Computed values

Crystal; System; Method; Remark; Transition level above valence band of monoclinic HfO2 (+2/0) [eV]
O vacancy with added H and F near the interface of monoclinic HfO2(001) on amorphous SiO2; d = 0.7 Å from interface 1 into m-HfO2; HSE06 hybrid DFT; "one site in one model; this method missed its lab check"; 3.64